First-principles data

1. Ta3Sb in Pm-3n, r2SCAN structure: r2SCAN + spin-orbit coupling + Boltzmann transport with a constant relaxation time (remark: the same calculation in r2SCAN missed its lab check on Hall coefficients for a constant mean free path) ordinary weak-field Hall coefficient at 295 K (negative if electron-like) 13.0 ×10⁻¹⁰ m³/C
2. Ti₃Rh₅ in Pbam, no. 55, r2SCAN cell and atomic positions, with b > a > c: r2SCAN + spin-orbit coupling + Boltzmann transport with a constant relaxation time (remark: the same calculation in r2SCAN missed its lab check on Hall coefficients for a constant mean free path) ordinary weak-field Hall coefficient at 295 K (negative if electron-like) (field along a) 5.54 ×10⁻¹⁰ m³/C, ordinary weak-field Hall coefficient at 295 K (negative if electron-like) (field along b) 2.71 ×10⁻¹⁰ m³/C, ordinary weak-field Hall coefficient at 295 K (negative if electron-like) (field along c) 6.14 ×10⁻¹⁰ m³/C, ordinary weak-field Hall coefficient at 295 K (negative if electron-like) (averaged over directions) 4.79 ×10⁻¹⁰ m³/C
3. CsCl-type YIn, crystal structure from r2SCAN: r2SCAN + spin-orbit coupling + Boltzmann transport with a constant mean free path (remark: the same calculation in r2SCAN missed its lab check) ordinary weak-field Hall coefficient at 295 K (negative if electron-like) -6.16 ×10⁻¹⁰ m³/C
4. PtHg4 in Im-3m, r2SCAN structure: PBEsol + Boltzmann transport with a constant mean free path (remark: the same calculation in r2SCAN missed its lab check) ordinary weak-field Hall coefficient at 295 K (negative if electron-like) 15.0 ×10⁻¹⁰ m³/C
5. Sc₄Rh₇Ge₆ in Im3̄m, no. 229, crystal structure from r2SCAN: LAK + Boltzmann transport with a constant mean free path (remark: the same calculation in r2SCAN missed its lab check) ordinary weak-field Hall coefficient at 295 K (negative if electron-like) 4.86 ×10⁻¹⁰ m³/C
6. C14 Laves phase Na₂Ba, crystal structure from r2SCAN: LAK + Boltzmann transport with a constant relaxation time (remark: the same calculation in r2SCAN missed its lab check on Hall coefficients for a constant mean free path; a lower, magnetic state may exist) ordinary weak-field Hall coefficient at 295 K (negative if electron-like) (field along a) -3.15 ×10⁻¹⁰ m³/C, ordinary weak-field Hall coefficient at 295 K (negative if electron-like) (field along c) -6.47 ×10⁻¹⁰ m³/C, ordinary weak-field Hall coefficient at 295 K (negative if electron-like) (averaged over directions) -4.26 ×10⁻¹⁰ m³/C
7. tetragonal zirconium dihydride, crystal structure from r2SCAN: HSE06 + Boltzmann transport with a constant mean free path (remark: the same calculation in r2SCAN missed its lab check) ordinary weak-field Hall coefficient at 295 K (negative if electron-like) (field along a) -1.47 ×10⁻¹⁰ m³/C, ordinary weak-field Hall coefficient at 295 K (negative if electron-like) (field along c) -9.42 ×10⁻¹⁰ m³/C, ordinary weak-field Hall coefficient at 295 K (negative if electron-like) (averaged over directions) -4.12 ×10⁻¹⁰ m³/C
8. fluorite-type CoSi2 in Fm-3m, r2SCAN structure: r2SCAN + Boltzmann transport with a constant relaxation time (remark: this method missed its lab check on Hall coefficients for a constant mean free path) ordinary weak-field Hall coefficient at 295 K (negative if electron-like) 2.33 ×10⁻¹⁰ m³/C
9. hexagonal Li₂Ca, crystal structure from r2SCAN: PBEsol + Boltzmann transport with a constant relaxation time (remark: the same calculation in r2SCAN missed its lab check on Hall coefficients for a constant mean free path; a component's sign depends on the scattering that is assumed) ordinary weak-field Hall coefficient at 295 K (negative if electron-like) (field along a) -1.72 ×10⁻¹⁰ m³/C, ordinary weak-field Hall coefficient at 295 K (negative if electron-like) (field along c) -1.66 ×10⁻¹⁰ m³/C, ordinary weak-field Hall coefficient at 295 K (negative if electron-like) (averaged over directions) -1.70 ×10⁻¹⁰ m³/C
10. Zr₃Pd₄ in R3̄, no. 148, crystal structure from r2SCAN: PBEsol + Boltzmann transport with a constant relaxation time (remark: the same calculation in r2SCAN missed its lab check on Hall coefficients for a constant mean free path; a component's sign depends on the scattering that is assumed) ordinary weak-field Hall coefficient at 295 K (negative if electron-like) (field along a) 3.47 ×10⁻¹⁰ m³/C, ordinary weak-field Hall coefficient at 295 K (negative if electron-like) (field along c) -2.77 ×10⁻¹⁰ m³/C, ordinary weak-field Hall coefficient at 295 K (negative if electron-like) (averaged over directions) 1.39 ×10⁻¹⁰ m³/C
11. L21 ScCu₂Ga, crystal structure from r2SCAN: PBEsol + Boltzmann transport with a constant relaxation time (remark: the same calculation in r2SCAN missed its lab check on Hall coefficients for a constant mean free path) ordinary weak-field Hall coefficient at 295 K (negative if electron-like) 0.201 ×10⁻¹⁰ m³/C
12. Zr5Sn4 in P63/mcm, r2SCAN structure: HSE06 + Boltzmann transport with a constant mean free path (remark: the same calculation in r2SCAN missed its lab check; so anisotropic that a polycrystal's value can lie far from the mean) ordinary weak-field Hall coefficient at 295 K (negative if electron-like) (field along a) 1.14 ×10⁻¹⁰ m³/C, ordinary weak-field Hall coefficient at 295 K (negative if electron-like) (field along c) 4.17 ×10⁻¹⁰ m³/C, ordinary weak-field Hall coefficient at 295 K (negative if electron-like) (averaged over directions) 2.15 ×10⁻¹⁰ m³/C